DFT results

PBE+D3(BJ) run on ordered WS0.5Se1.5 (P3m1) finished: volume = 19 Å³ per atom
HSE06@PBE run on Ca3PbF8 (P4/mmm), [110]–[001] shear strain: +3.6% finished: computed smallest direct gap = 6.059 eV
PBEsol run on tricadmium silicate (Cd3SiO5) (P4/nmm), +0.5% isotropic strain within the (001) plane (remark: doubtful) finished: hole mass (harmonic mean over directions) = 1.125 m_e
revPBE run on ordered Ta0.5Nb0.5P (Pmm2) (remark: doubtful) finished: density of states within about 0.2 eV of the Fermi level = 0.098 states/eV per atom
PBE+D3 run on Ag3Cu3Sn2 (Pm) (remark: doubtful: it includes the strain energy of another functional's geometry) finished: formation energy = 0.0 eV per atom
PBE run on ordered NbS1.5Se0.5 (P3m1) finished: density of states within about 0.2 eV of the Fermi level = 0.882 states/eV per atom
PET-OMat-S (machine-learned potential) run on Ga2AlInAsBi3 (Cm), +1% uniaxial deformation along [010] finished: volume = 33 Å³ per atom
PBE run on ScInNb2S4Se4, two-dimensional crystal finished: lattice constant a = 7.147 Å, lattice constant b = 13.11 Å, mean distance to the nearest neighbour = 2.505 Å, height between the outermost atoms = 3.121 Å, shortest distance from S to its first shell of neighbours = 2.350 Å, longest distance from S to its first shell of neighbours = 2.731 Å
PBE run on ordered RuGe0.5Si0.5 (Fm-3m) finished: volume = 13 Å³ per atom
PBEsol run on rock-salt NaCl finished: bulk modulus = 26 GPa [observed: bulk modulus = 24 GPa (rock salt)]
PBE run on sulvanite-type copper tantalum sulfide (P-43m) finished: mean electron effective mass = 1.28 electron masses
MACE-MPA-0 (machine-learned potential) run on InSi2N (P6_3/mmc) (remark: doubtful: it relaxed to a cell whose proportions differ from the given one's by over 8%) finished: volume = 18 Å³ per atom